First-principles data

Zn2PI [P-6m2], at 0.5 gigapascals
functional: r2SCAN
electronic density of states at the Fermi level N(E_F): 0.162 states/eV per atom
average v_F: 4.531 10⁵ m/s

A15 Mo3Si [Pm-3n]
functional: PBEsol
remark: doubtful
electronic density of states at the Fermi level N(E_F): 0.513 states/eV per atom